Simulation summary

Compound; Symmetry; Case; Theory; Remark; Result
NbTaPbO6; #8; -; r2SCAN; -; computed Eg 3.1 eV
ordered BeSe0.5Te0.5; #122; -; r2SCAN+D3(BJ); -; computed Eg 2.6 eV
2H-tungsten ditelluride; -; -; GW (G₀W₀@PBEsol); -; computed direct band gap 1.275 eV
Al3NiCoRu; #99; -2% (110) biaxial strain; MACE-MPA-0 (machine-learned potential); -; average volume per atom 12 Å3/atom
Hf3CaSrO8; #8; -; r2SCAN+D3(BJ)-ATM; -; average electron effective mass 1.10 m₀
Pt3SnSe8; #12; -; r2SCAN+D3(BJ); doubtful: the gap is so narrow that the bands may be crossed or inverted; computed Eg 0.1 eV
MgInAlTe4; I-4; +1% uniaxial strain along [100]; PBEsol+D3; -; average volume per atom 32 Å3/atom
VCu3S3Te; #160; -; MS2; doubtful: it includes the strain energy of another functional's geometry; E_form -0.5 eV/atom
AlCdAsSe; #160; in the ZnAlAsSe lattice; PBEsol; -; computed Eg 1.6 eV
SnMn2ZnO6; #146; -; PBEsol; -; average volume per atom 11 Å3/atom
Sc2Y4ZnMgN2; #139; -; SevenNet-l3i5 (machine-learned potential); -; bulk modulus K 78 GPa
TaCuGe2; P4/nmm; -; r2SCAN; doubtful; electrical resistivity at 300 K 71 μΩ cm